Task: estimate the rev-vdW-DF2 result for the reaction SiH2I* → SiH2* + I* on Mo(321) (remark: the saddle is mainly another motion than the bond's breaking).
Answer: breaking Si-I bond distance at the TS 2.58 angstrom, ν‡ (magnitude of the imaginary frequency, fixed slab) 33 cm-1, net Bader charge of the adsorbate at the transition state -0.58 e and change in forward activation energy on including zero-point energy -0.02 eV

Q: What does r2SCAN give for an interstitial N2 molecule in amorphous In-Ga-Zn oxide (In:Ga:Zn = 1:3:2) (at a site beside a void where it rests at charge 0 as an N2 molecule, with N bonded to no metal, and N bonded to no metal, Fermi level at the conduction band minimum, against N2 gas) (remark: a learned potential made the glass; not checked against measurements; without dispersion; one site in one model)?
A: The energy required to form the defect in charge state 0 is 0.83 eV.